* amorphous indium gallium oxide with an atomic In:Ga ratio of 3:1, nearest metal to an H on metal at an O vacancy holding two H (charge 0): HSE06 on r2SCAN geometries (remark: such values missed their lab check; a learned potential made the glass) gallium-71 quadrupolar coupling magnitude C_Q averaged across 9 sites where the atom is gallium 22.0 MHz, minimum magnitude of C_Q(⁷¹Ga) over 9 such Ga sites 12.5 MHz, absolute ⁷¹Ga C_Q (highest of 9 sites where that metal is Ga) 35.0 MHz, 1σ spread of the ⁷¹Ga NQCC (C_Q, absolute value) across 9 Ga-occupied sites 8.3 MHz, mean absolute value of the quadrupole coupling C_Q of ⁷¹Ga at the 6 sites bonded to 3 O atoms and 1 H atoms 20.3 MHz, mean absolute value of the quadrupole coupling C_Q of ⁷¹Ga at the 3 sites bonded to 4 O atoms and 1 H atoms 25.3 MHz
* amorphous Ga2O3, nearest metal to an H on metal at interstitial H (charge -1): LAK on r2SCAN geometries (remark: such values missed their lab check; a learned potential made the glass; some sites aren't minima in HSE06; some sites include a lasting rearrangement of the glass; most sites probably have a lower form) gallium-71 quadrupolar coupling magnitude C_Q averaged across 33 sites where the atom is gallium 24.6 MHz, minimum magnitude of C_Q(⁷¹Ga) over 33 such Ga sites 6.8 MHz, absolute ⁷¹Ga C_Q (highest of 33 sites where that metal is Ga) 46.3 MHz, 1σ spread of the ⁷¹Ga NQCC (C_Q, absolute value) across 33 Ga-occupied sites 9.6 MHz, mean absolute value of the quadrupole coupling C_Q of ⁷¹Ga at the 18 sites bonded to 3 O atoms and 1 H atoms 24.4 MHz, mean absolute value of the quadrupole coupling C_Q of ⁷¹Ga at the 12 sites bonded to 4 O atoms and 1 H atoms 25.5 MHz
* amorphous gallium zinc oxide with an atomic Ga:Zn ratio of 1:1, nearest metal to an H on metal at an O vacancy holding one H (charge +1): HSE06 on r2SCAN geometries (remark: such values missed their lab check; a learned potential made the glass) gallium-71 quadrupolar coupling magnitude C_Q averaged across 14 sites where the atom is gallium 17.7 MHz, minimum magnitude of C_Q(⁷¹Ga) over 14 such Ga sites 9.8 MHz, absolute ⁷¹Ga C_Q (highest of 14 sites where that metal is Ga) 31.4 MHz, 1σ spread of the ⁷¹Ga NQCC (C_Q, absolute value) across 14 Ga-occupied sites 5.9 MHz